Calculated properties

We ran r2SCAN on r2SCAN+rVV10 geometries on an N atom (bonded to 2 C and Hf; one of 2 alike) of intact adsorbed Hf(NMe2)4 on bare monoclinic HfO2(001) (coverage 0.95 per nm²) (remark: the surface is metastable, as it has a lower form; partly dissociated, with a bond stretched by over 18%; includes a rearrangement of the slab) and found that its N Bader charge (ground state) is -1.27 e, its Bader charge of N with the core hole (hole charge included) is -1.19 e and its gain in QTAIM electron population of the adsorbate due to the core hole (exaggerates the charge transfer) is 0.17.

We ran DFT (r2SCAN) on Cu at the Σ5 (310)[001] symmetric tilt grain boundary in bcc W (substituting for W, 1.26 solute atoms per nm²) and found that its closest Cu-W approach is 2.55 Å, its net atomic charge of the Cu solute from Bader analysis is -0.40 e and its segregation-induced normal expansion of the grain boundary, relative to the undecorated boundary is -0.04 Å.

When the reaction Al(dmae)3* → Al vacancy + Al(dmae)3(g) (dmae = 2-dimethylaminoethoxide) at a top Al atom (originally bonded to 5 F) on fivefold-coordinated site on the α-AlF3 (01-12) surface (1.92 nm² cell) is calculated with ωB97M-V//r2SCAN+rVV10 (remark: not checked against measurements; a state may be metastable; crowded by its periodic images), the ΔE_des of the etch product is 6.70 eV.

When an O atom (bonded to 2 Ga and 1 Zn; 2.66 Å from the defect) at an O vacancy holding one H (charge +1; as H on metal; the missing O was bonded to 2 Ga and 2 Zn; nearest metals Ga at 2.2 Å, Zn at 2.4 Å, Ga at 2.4 Å, Zn at 2.6 Å and Ga at 3.5 Å) in a-Ga-Zn-O (cation ratio Ga:Zn = 2:1) is calculated with DFT (r2SCAN) (remark: such values missed their lab check; a learned potential made the glass), the nuclear quadrupole coupling constant C_Q of ¹⁷O is 5.54 MHz and the electric-field-gradient (EFG) asymmetry η is 0.25.

When the Si-F pair (Si_Zr–F_i) in monoclinic zirconia [P2_1/c] (charge -1, C1 symmetry, atom: the defect's F, with 1 Si and 7 O as neighbours) is calculated with DFT (r2SCAN), the on-site force constant along the stiffest axis (all other atoms fixed) is 44.5 eV/Å², the on-site force constant along the intermediate principal axis (all other atoms fixed) is 9.04 eV/Å² and the smallest eigenvalue of the on-site force-constant matrix with all other atoms held fixed is 8.19 eV/Å².

When an In atom (bonded to 5 O; to 6 O without the defect; 2.46 Å from the defect) at interstitial H (charge -1; as H on metal; nearest metals In at 1.8 Å, Ga at 1.9 Å, In at 2.5 Å, Zn at 2.6 Å and In at 3.2 Å) in amorphous In-Ga-Zn-O (In:Ga:Zn = 2:3:1) is calculated with DFT (r2SCAN) (remark: such values missed their lab check, which had only other elements; a learned potential made the glass; usually not the lowest form at this charge), the ¹¹⁵In NMR quadrupolar coupling parameter C_Q is -65 MHz and the electric-field-gradient (EFG) asymmetry η is 0.71.

We ran ωB97X-V on the transition state of the gas-phase protolysis Ru(acac)2(CO)2 + HI → Ru(acac)I(CO)2 + Hacac (singlet path; Hacac: acetylacetone (enol), acac: acetylacetonate) and found that its breaking Ru–O bond length is 2.16 Å, its Mayer bond order for the Ru-O bond being cleaved is 0.41, its breaking H–I bond length is 2.27 Å, its Mayer bond order for the H-I bond being cleaved is 0.24, its interatomic distance R(Ru-I) of the incipient bond is 3.46 Å and its Mayer bond order between the bond-forming Ru and I atoms is 0.31.

We ran PBEsol on HSE06 geometries on Li on a lattice site (Li_C) in cubic diamond (carbon) (charge 0, spin 3/2, about C3v symmetry, nucleus: C with 3 C at 1.48 Å and 1 Li at 1.74 Å, with the most spin) and found that its ¹³C Fermi contact term a is 17.6 MHz, its ¹³C anisotropic hyperfine parameter b (A∥ = a + 2b) is 18.7 MHz and its atomic spin population (Voronoi partitioning) is 0.447 electrons.

When an O atom (bonded to 2 In and 1 Ga; to 3 In and 1 Ga without the defect; 2.68 Å from the defect) at an O vacancy holding two H (charge +2; as one H on metal and a hydroxyl; the missing O was bonded to 1 In, 2 Ga and 1 Zn; nearest metals Ga at 1.7 Å, Zn at 2.0 Å, In at 2.2 Å, Ga at 2.9 Å and In at 3.8 Å) in amorphous In-Ga-Zn oxide (In:Ga:Zn = 2:1:1) is calculated with LAK on r2SCAN geometries (remark: such values missed their lab check; a learned potential made the glass), the nuclear quadrupole coupling constant C_Q of ¹⁷O is 4.22 MHz.

We ran DFT (r2SCAN) on a Zn atom (bonded to 4 O; to 5 O without the defect; 3.46 Å from the defect) at an O vacancy with one H 2.7 Å away (charge -1; as H on metal; the missing O was bonded to 1 In and 2 Zn; the metals nearest to the vacant site are Zn at 1.2 Å, Zn at 1.8 Å, In at 2.3 Å, Ga at 2.9 Å and Ga at 2.9 Å) in non-crystalline InGaZnO4 (remark: such values missed their lab check; a learned potential made the glass; metals trap two of the electrons, and in HSE06 such forms are almost never as stable as charge +1; the sign means little, as η is near 1) and found that its ⁶⁷Zn quadrupolar coupling constant C_Q is -25.6 MHz and its electric-field-gradient (EFG) asymmetry η is 0.95.

We ran HSE06 on r2SCAN geometries on a Zn atom (neighbours O at 1.89, 2.01, 2.02 and 2.03 Å; nearest metal Zn at 2.72 Å; 2.65 Å from the defect) at an O vacancy (charge +2; the missing O was bonded to 1 In and 3 Zn; nearest metals Zn at 1.9 Å, Zn at 2.3 Å, In at 2.3 Å, Zn at 2.6 Å and Zn at 2.9 Å) in a-In-Zn-O (cation ratio In:Zn = 1:2) (remark: such values missed their lab check; a learned potential made the glass) and found that its ⁶⁷Zn quadrupolar coupling constant C_Q is 32.4 MHz and its electric-field-gradient (EFG) asymmetry η is 0.48.

We ran DFT (r2SCAN) on a Bi-on-Al substitution in ordered In<sub>0.25</sub>Al<sub>0.75</sub>As [P-43m] (alloy with an ordered atomic arrangement) and found that its unpaired-spin count for q = +2 is 0.0, its unpaired-spin count for q = +1 is 1, its unpaired-spin count for q = 0 is 0.0 and its Bi local moment for q = +1 (PAW sphere) is -0.01 μ_B.

When Hf incorporated on the Al sublattice (Hf_Al) in Al2AsSb [P-4m2] (an ordered alloy, with the pure elements as reservoirs) is calculated with r2SCAN+rVV10 with HSE06 band edges (remark: not checked against measurements), the E_form (E_F at midgap) is 0.85 eV and the energetically most favorable charge state, Fermi level halfway between VBM and CBM is 1 e.

We ran HSE06 at r2SCAN's lattice on N incorporated on the O sublattice (N_O) in rhombohedral perovskite lanthanum aluminate (charge +3, C1 symmetry, local vibrational mode: the 2nd highest of 3 found about its light atoms) (remark: its lab check passed, but had no case like this) and found that its harmonic vibrational wavenumber is 899 cm-1.

We ran r2SCAN-D4//ωB97X-D3(BJ) on the gas-phase proton-transfer reaction SiHCl2OCH3 + CH3OH → SiCl2(OCH3)2 + H2 and found that its ΔH_r(T = 298 K) is -111.9 kJ mol⁻¹.

We ran DFT (PBEsol) on an iridium adatom on molybdenum (100) (remark: the same calculation in r2SCAN+rVV10 missed its lab check on metal adatoms) and found that its energy of adsorption from the free atom (negative for stable adsorption) is -8.651 eV.